{"formula": "Pb2SSe", "case": "sheet", "xc": "PBE0@PBE", "remark": "doubtful", "CBM depth below vacuum [eV]": 2.52}
{"formula": "InS", "case": "sheet", "xc": "hybrid DFT (HSE06)", "CBM depth below vacuum [eV]": 3.39}
{"formula": "MoSeTe", "case": "sheet, -2.4% biaxial strain in its plane", "xc": "DFT (r2SCAN)", "remark": "doubtful", "CBM depth below vacuum [eV]": 4.19}
{"formula": "molybdenum diselenide", "case": "sheet", "xc": "DFT-PBE", "CBM depth below vacuum [eV]": 3.87}
{"formula": "germanium monosulfide", "case": "sheet, +1.2% uniaxial strain in its plane, at right angles to a shortest lattice vector", "xc": "HSEsol", "CBM depth below vacuum [eV]": 3.13}
{"formula": "GaSe", "case": "sheet", "xc": "DFT-PBE", "CBM depth below vacuum [eV]": 4.02}
{"formula": "HfZrSe2Te2", "case": "sheet, +3.6% biaxial strain in its plane", "xc": "DFT-PBE", "remark": "doubtful", "CBM depth below vacuum [eV]": 4.76}
{"formula": "In3GaTe4", "case": "sheet", "xc": "DFT-PBE", "CBM depth below vacuum [eV]": 4.13}
{"formula": "Mo2S3Se", "case": "sheet, +2% biaxial strain in its plane", "xc": "hybrid DFT (HSE06)", "remark": "doubtful", "CBM depth below vacuum [eV]": 4.59}
{"formula": "ZrTiP2Cl2", "case": "sheet", "xc": "DFT (r2SCAN)", "remark": "doubtful", "CBM depth below vacuum [eV]": 5.67}
{"formula": "W2S3Se", "case": "sheet, -1% uniaxial strain in its plane, at right angles to a shortest lattice vector", "xc": "optB88-vdW", "remark": "doubtful", "CBM depth below vacuum [eV]": 3.59}
{"formula": "Bi2Sb4Se3Te6", "case": "sheet, +2% biaxial strain in its plane", "xc": "DFT (r2SCAN)", "CBM depth below vacuum [eV]": 4.72}
{"formula": "InSe", "case": "sheet", "xc": "DFT-PBEsol", "CBM depth below vacuum [eV]": 4.32}
{"formula": "antimony triiodide", "case": "sheet, -1.6% biaxial strain in its plane", "xc": "DFT (r2SCAN)", "CBM depth below vacuum [eV]": 3.81}
{"formula": "Bi3SbTe6", "case": "sheet, +2% biaxial strain in its plane", "xc": "DFT-PBEsol", "CBM depth below vacuum [eV]": 4.72}
{"formula": "CrGaS2Cl2", "case": "sheet, on the lattice of CrGaS2Br2", "xc": "hybrid DFT (HSE06)", "remark": "doubtful", "CBM depth below vacuum [eV]": 5.36}
{"formula": "LaYGeI2", "case": "sheet, +1.5% biaxial strain in its plane", "xc": "PW91+SOC", "remark": "doubtful", "CBM depth below vacuum [eV]": 4.48}
{"formula": "bismuth telluroiodide", "case": "sheet", "xc": "HSE06@PBE", "remark": "doubtful", "CBM depth below vacuum [eV]": 3.95}
{"formula": "WMoTe4", "case": "sheet", "xc": "revPBE", "CBM depth below vacuum [eV]": 3.68}
{"formula": "In2GaSe2S", "case": "sheet", "xc": "HSE06@PBE", "CBM depth below vacuum [eV]": 4.09}
{"formula": "Hf4PtS8TeSe", "case": "sheet, +0.75% biaxial strain in its plane", "xc": "DFT (r2SCAN)", "remark": "doubtful: the k-points may have missed a band edge, or a crossing of bands", "CBM depth below vacuum [eV]": 5.02}
{"formula": "SnSiS2Se2", "case": "sheet, -1.2% biaxial strain in its plane", "xc": "HSE06@PBE", "remark": "doubtful", "CBM depth below vacuum [eV]": 5.15}
{"formula": "WMoS2Se2", "case": "sheet, +1.6% uniaxial strain along a shortest lattice vector", "xc": "hybrid DFT (HSE06)", "CBM depth below vacuum [eV]": 3.97}
{"formula": "As2STe2", "case": "sheet", "xc": "PBE+D3", "remark": "doubtful", "CBM depth below vacuum [eV]": 5.21}
{"formula": "TiSn2S3Se3", "case": "sheet, +1% uniaxial strain along a shortest lattice vector, other dimensions held", "xc": "hybrid DFT (HSE06)", "remark": "doubtful", "CBM depth below vacuum [eV]": 5.77}
{"formula": "Sn2SSe", "case": "sheet, +3.2% uniaxial strain in its plane, at right angles to a shortest lattice vector, other dimensions held", "xc": "DFT-PBEsol", "CBM depth below vacuum [eV]": 3.54}
{"formula": "Hf2ZrS2Se4", "case": "sheet, +1.5% uniaxial strain in its plane, at right angles to a shortest lattice vector", "xc": "HSE06@PBE", "CBM depth below vacuum [eV]": 4.58}
{"formula": "InGaTe3", "case": "sheet", "xc": "DFT (r2SCAN)", "remark": "doubtful", "CBM depth below vacuum [eV]": 5.14}
{"formula": "HfSnS4", "case": "sheet", "xc": "DFT-PBEsol", "CBM depth below vacuum [eV]": 6.63}
{"formula": "germanium disulfide", "case": "sheet", "xc": "hybrid DFT (HSE06)", "CBM depth below vacuum [eV]": 3.92}
{"formula": "Zr3Cl4F2", "case": "sheet, -0.75% uniaxial strain in its plane, at right angles to a shortest lattice vector", "xc": "HSE06@PBE", "CBM depth below vacuum [eV]": 2.48}
{"formula": "PbSe", "case": "sheet", "xc": "DFT-PBEsol", "CBM depth below vacuum [eV]": 3.29}